First-principles data

crystal; system; method; result
gaseous SiF2Br2⁺; doublet, cation of: dibromodifluorosilane; ωB97X-D3(BJ); "centre-to-ligand Si–F distance 1.547 Å; centre-to-ligand Si–Br distance 2.204 Å; ∠Br–Si–Br 84 degrees; angle Br-Si-F 114 degrees; ∠F–Si–F 114 degrees"
homogeneous gas reaction in which MoOF₄ and SiH(CH₃)₃ swap ligands to yield MoH(O)F₃ and SiF(CH₃)₃; -; ωB97X-D3(BJ); "length of the new silicon–fluorine bond in the second reaction product 1.62 Å; Mayer bond order (MBO) of the newly formed Si–F bond in the second product 1.07; partial atomic charge of silicon in the second product (Hirshfeld method) 0.45 e"
reactant-side complex (MoF₆ + Si(NH₂)₄ → Mo(NH₂)F₅ + SiF(NH₂)₃, gas phase); "singlet; second reactant: a molecular model of an amino group; surface modeled: silicon nitride"; ωB97X-D3(BJ); "r(Si–F) for the bond made in the reaction 2.83 Å; Mayer bond order (MBO) of the Si–F bond created during the reaction 0.03"
second transition state in the aqueous cleavage of the Si-F bond of Si(OSiH3)2(OH)-F (a cluster model of fluorinated SiO2) by OH⁻; "3 further explicit waters, etchant at 1 mol/L, associative path; at this point: Si-F breaks"; B3LYP-D4/C-PCM; "d(Si–F) for the bond to the leaving group 2.190 Å; magnitude of the imaginary frequency ν‡ 140 cm^-1"
second intermediate in the aqueous cleavage of the Si-F bond of SiF3-F by H3PO4; "3 further explicit waters, etchant at 1 mol/L, associative path; at this point: adduct"; B3LYP-D4/C-PCM; d(Si–F) for the bond to the leaving group 1.713 Å
gas-phase ligand-exchange intermediate (reactants HfF₄ + SiH₂Cl₂, products HfHF₃ + SiHCl₂F); singlet, with both the old and the new bonds; ωB97X-D3(BJ); "r(Si–F) for the bond made in the reaction 1.68 Å; Mayer bond order (MBO) of the Si–F bond created during the reaction 0.87"
gas-phase ligand-exchange intermediate (reactants RhF₆ + SiH₂Cl₂, products RhClF₅ + SiH₂ClF); quartet, whose only reacting bonds are the old Rh-F and the new Si-F, off the path; ωB97X-D3(BJ); "r(Si–F) for the bond made in the reaction 1.67 Å; Mayer bond order (MBO) of the Si–F bond created during the reaction 0.79"
second transition state in the aqueous cleavage of the Si-F bond of Si(OSiH3)(OH)2-F (a cluster model of fluorinated SiO2) by water; "3 further explicit waters, in pure water, associative path; at this point: H transfer"; B3LYP-D4/C-PCM; "d(Si–F) for the bond to the leaving group 1.719 Å; magnitude of the imaginary frequency ν‡ 385 cm^-1"
gaseous SiF(NH2)⁺; doublet, cation of: amidofluorosilicon; ωB97X-D3(BJ); "distance between Si and F 1.552 Å; distance between Si and N 1.638 Å; angle F-Si-N 118 degrees"
gaseous SiF(NCO)⁺; doublet, cation of: fluoro(isocyanato)silicon; ωB97X-D3(BJ); "distance between Si and F 1.549 Å; distance between Si and N 1.623 Å; angle F-Si-N 118 degrees"
gaseous SiF3(OiPr); name: trifluoro(isopropoxy)silane; ωB97X-D3(BJ); "centre-to-ligand Si–F distance 1.573 Å; distance between Si and O 1.598 Å; F-Si-F bond angle (min.) 106 degrees; largest F–Si–F bond angle 109 degrees; F-Si-O bond angle (min.) 109 degrees; maximum bond angle θ(F-Si-O) 113 degrees"
the first intermediate in the aqueous cleavage of the Si-F bond of Si(OSiH3)3-F (a cluster model of fluorinated SiO2) by water (helped by H3PO4); "3 further explicit waters, etchant at 1 mol/L, associative path; at this point: adduct"; B3LYP-D4/C-PCM; d(Si–F) for the bond to the leaving group 1.703 Å
first transition state in the aqueous cleavage of the Si-F bond of Si(OSiH3)3-F (a cluster model of fluorinated SiO2) by H3PO4; "3 further explicit waters, etchant at 1 mol/L, associative path; at this point: Si-O forms"; B3LYP-D4/C-PCM; "d(Si–F) for the bond to the leaving group 1.659 Å; magnitude of the imaginary frequency ν‡ 99 cm^-1; length of the forming Si–O bond 2.198 Å; ∠(incoming group···central atom–leaving group) 179 degrees"
gaseous SiF2(NEt2)⁻; singlet, anion of: (diethylamido)difluorosilicon; ωB97X-D3(BJ); "centre-to-ligand Si–F distance 1.695 Å; distance between Si and N 1.788 Å; ∠F–Si–F 94 degrees; angle F-Si-N 99 degrees"
first transition state in the aqueous cleavage of the Si-F bond of Si(OH)3-F by H3PO4; "3 further explicit waters, etchant at 1 mol/L, associative path; at this point: Si-O forms"; B3LYP-D4/C-PCM; "d(Si–F) for the bond to the leaving group 1.639 Å; magnitude of the imaginary frequency ν‡ 132 cm^-1; length of the forming Si–O bond 2.303 Å; ∠(incoming group···central atom–leaving group) 178 degrees"
third transition state in the aqueous cleavage of the Si-F bond of Si(OH)3-F by water (helped by H3PO4); "3 further explicit waters, etchant at 1 mol/L, associative path; at this point: Si-F breaks and H transfer"; B3LYP-D4/C-PCM; "d(Si–F) for the bond to the leaving group 2.194 Å; magnitude of the imaginary frequency ν‡ 205 cm^-1"
first transition state in the aqueous cleavage of the Si-F bond of SiH(SiH3)2-F (a cluster model of silicon after a halogen's etch) by water; "3 further explicit waters, in pure water, associative path; at this point: Si-O forms and 2 H transfers"; B3LYP-D4/C-PCM; "d(Si–F) for the bond to the leaving group 1.901 Å; magnitude of the imaginary frequency ν‡ 464 cm^-1; length of the forming Si–O bond 1.823 Å; ∠(incoming group···central atom–leaving group) 171 degrees"
the second transition state in the aqueous cleavage of the Si-F bond of Si(OSiH3)3-F (a cluster model of fluorinated SiO2) by HO2⁻ (keeping its O-O bond); "3 further explicit waters, etchant at 1 mol/L, associative path; at this point: Si-F breaks"; B3LYP-D4/C-PCM; "d(Si–F) for the bond to the leaving group 2.317 Å; magnitude of the imaginary frequency ν‡ 106 cm^-1"
gaseous SiF2(OEt); name: ethoxodifluorosilicon; ωB97X-D3(BJ); "centre-to-ligand Si–F distance 1.593 Å; distance between Si and O 1.622 Å; ∠F–Si–F 107 degrees; F-Si-O bond angle (min.) 107 degrees; maximum bond angle θ(F-Si-O) 110 degrees"
product complex for the gas-phase ligand-exchange reaction AlF₃ + SiH₂I₂ → AlF₂I + SiH₂FI; singlet; ωB97X-D3(BJ); "r(Si–F) for the bond made in the reaction 1.68 Å; Mayer bond order (MBO) of the Si–F bond created during the reaction 0.79"
the third transition state in the aqueous cleavage of the Si-F bond of Si(OSiH3)3-F (a cluster model of fluorinated SiO2) by water (helped by F⁻); "3 further explicit waters, etchant at 1 mol/L, associative path; at this point: Si-F breaks"; B3LYP-D4/C-PCM; "d(Si–F) for the bond to the leaving group 2.220 Å; magnitude of the imaginary frequency ν‡ 131 cm^-1"
gaseous SiF3(OMe); -; PBE0-D3(BJ); "r(Si-F) between the central atom and the ligand 1.573 Å; r(Si-O) between the central atom and the ligand 1.596 Å; central Si atomic charge from intrinsic atomic orbitals 2.08 e; q(Si) of the central atom from Bader analysis 3.33 e"
reactant complex (RC) for the ligand-exchange reaction RhF₆ + SiH₂Cl₂ → RhClF₅ + SiH₂ClF in the gas phase; quartet; ωB97X-D3(BJ); "r(Si–F) for the bond made in the reaction 1.68 Å; Mayer bond order (MBO) of the Si–F bond created during the reaction 0.77"
complex between the products MoH(O)F₃ and SiF(OSiH₃)₃ of the gas-phase reaction of MoOF₄ with SiH(OSiH₃)₃; "singlet; second reactant: a molecular model of a hydride; surface modeled: silica"; ωB97X-D3(BJ); "r(Si–F) for the bond made in the reaction 1.62 Å; Mayer bond order (MBO) of the Si–F bond created during the reaction 0.96"